DFT results

r²SCAN gives In5NiLa3 in P-62m a mean Bader basin volume (La) of 24.8 Å³, a mean Bader basin volume (Ni) of 19.8 Å³ and a mean Bader basin volume (In) of 28.9 Å³.
r²SCAN+rVV10 predicts that InAlF4 in C2/m has a mean Bader basin volume (In) of 29.3 Å³, a mean Bader basin volume (Al) of 3.0 Å³ and a mean Bader basin volume (F) of 14.3 Å³.